{"formula": "clean (0001) surface of ruthenium", "case": "reaction [C4H10O3P]H* + HfCl4 → [C4H10O3P]HfCl3* + HCl at a full inhibitor layer of butylphosphonic acid (bound by BuPO3H2 → PC4H10O3* + ½ H2; 5.7 per nm²), less one molecule per cell,, 1.57 nm² slab cell, gas phase at 10 Pa", "xc": "transition-state theory on rev-vdW-DF2//r2SCAN+rVV10", "remark": "not checked against measurements; a higher saddle may lie on the way; from a constrained structure, not a true saddle; the reference layer relaxed to a lower form; the top may be a constrained point on the way into the layer; with estimated vibrations", "Arrhenius activation energy at 250 °C, relative to the adsorbed state [eV]": 1.38, "log10(k/s⁻¹) from the adsorbed state at 250 °C": -0.9, "log10(k_rev/s⁻¹) at 250 °C": -12.4, "log10 γ (γ = reaction probability per collision) at 250 °C": -15.5}
{"formula": "OH-terminated amorphous SiO2 (4.1 OH nm⁻²)", "case": "reaction O-H* + Mn(iPr-amd)2 → O-Mn(iPr-amd)* + HiPr-amd (Mn(iPr-amd)2 = bis(N,N'-diisopropylacetamidinato)manganese) at a full inhibitor layer of (dimethylamino)trimethylsilane (bound by SiMe3(NMe2) + H* → SiC3H9* + C2H7N; 2.8 per nm²), less one molecule per cell,, 1.45 nm² slab cell, gas phase at 10 Pa", "xc": "transition-state theory on r2SCAN+rVV10", "remark": "not checked against measurements; crowded by its periodic images; one patch of a glass that a learned potential made; the slab has a lower form; with estimated vibrations", "Arrhenius activation energy at 250 °C, relative to the adsorbed state [eV]": 0.53, "log10 of the prefactor of the reaction from the adsorbed state in s⁻¹ at 250 °C": 10.3, "log10(k/s⁻¹) from the adsorbed state at 250 °C": 5.1}
{"formula": "clean (100) surface of TiN", "case": "reaction Mo(CO)6 → Mo(CO)5* + CO* at a full inhibitor layer of 1-hexyne (bound by BuCCH → C6H9* + ½ H2; 5.6 per nm²), less one molecule per cell,, 1.78 nm² slab cell, gas phase at 10 Pa", "xc": "transition-state theory on rev-vdW-DF2//r2SCAN+rVV10", "remark": "not checked against measurements; from a constrained structure, not a true saddle; with estimated vibrations", "Arrhenius activation energy at 250 °C, relative to the adsorbed state [eV]": 1.50, "log10(k/s⁻¹) from the adsorbed state at 250 °C": -3.9, "log10(k_rev/s⁻¹) at 250 °C": 6.7, "log10(forward TOF / s⁻¹) at 250 °C, without the back reaction": -12.3}
{"formula": "OH-terminated amorphous HfO2 (6.7 OH nm⁻²)", "case": "reaction O-H* + GaMe3 → O-GaMe2* + CH4 (GaMe3 = trimethylgallium) at a full inhibitor layer of (dimethylamino)trimethylsilane (bound by SiMe3(NMe2) + H* → SiC3H9* + C2H7N; 2.5 per nm²), 1.19 nm² slab cell, gas phase at 10 Pa", "xc": "transition-state theory on rev-vdW-DF2//r2SCAN+rVV10", "remark": "not checked against measurements; one patch of a glass that a learned potential made; with estimated vibrations", "Arrhenius activation energy at 250 °C, relative to the adsorbed state [eV]": 0.51, "log10(k/s⁻¹) from the adsorbed state at 250 °C": 8.2, "log10(k_rev/s⁻¹) at 250 °C": -4.2, "log10 γ (γ = reaction probability per collision) at 250 °C": -8.7}
{"formula": "clean (111) surface of copper", "case": "reaction Ru(C6H6)(chd) → C12H13Ru* + H* (by C-H scission; Ru(C6H6)(chd) = (benzene)(1,3-cyclohexadiene)ruthenium) at a full inhibitor layer of butanethiol (bound by BuSH → C4H9S* + ½ H2; 6.1 per nm²), 1.48 nm² slab cell, gas phase at 10 Pa", "xc": "transition-state theory on r2SCAN+rVV10", "remark": "not checked against measurements; a surface atom is drawn up, over an unknown barrier; from a constrained structure, not a true saddle; with estimated vibrations", "Arrhenius activation energy at 250 °C, relative to the adsorbed state [eV]": 4.78, "log10 of the prefactor of the reaction from the adsorbed state in s⁻¹ at 250 °C": 13.5, "log10(k/s⁻¹) from the adsorbed state at 250 °C": -32.5, "log10 γ (γ = reaction probability per collision) at 250 °C": -47.9}
{"formula": "a-Si3N4 with 4.3 NH2/nm² and 4.3 NH/nm²", "case": "reaction N-H* + Hf(NMe2)4 → N-Hf(NMe2)3* + HNMe2 (Hf(NMe2)4 = tetrakis(dimethylamido)hafnium) at a full inhibitor layer of benzoic acid (bound by PhCOOH + NH2* → C7H5O2* + NH3; 4.3 per nm²), 1.16 nm² slab cell, gas phase at 10 Pa", "xc": "transition-state theory on optB88-vdW//r2SCAN+rVV10", "remark": "not checked against measurements; from a constrained structure, not a true saddle; its edge-sharing tetrahedra may be unusually reactive; one patch of a glass that a learned potential made; the slab has a lower form; with estimated vibrations", "Arrhenius activation energy at 250 °C, relative to the adsorbed state [eV]": 8.33, "log10(k/s⁻¹) from the adsorbed state at 250 °C": -71.7, "log10 γ (γ = reaction probability per collision) at 250 °C": -82.2}
{"formula": "clean (110) surface of tungsten", "case": "reaction Ru(tmm)(CO)3 → C7H5O3Ru* + H* (by C-H scission; Ru(tmm)(CO)3 = tricarbonyl(trimethylenemethane)ruthenium) at a full inhibitor layer of butanethiol (bound by BuSH → C4H9S* + ½ H2; 6.1 per nm²), 1.48 nm² slab cell, gas phase at 10 Pa", "xc": "transition-state theory on rev-vdW-DF2//r2SCAN+rVV10", "remark": "not checked against measurements; a structure isn't fully relaxed; from a constrained structure, not a true saddle; with estimated vibrations", "Arrhenius activation energy at 250 °C, relative to the adsorbed state [eV]": 4.61, "log10(k/s⁻¹) from the adsorbed state at 250 °C": -34.0, "log10 γ (γ = reaction probability per collision) at 250 °C": -50.2}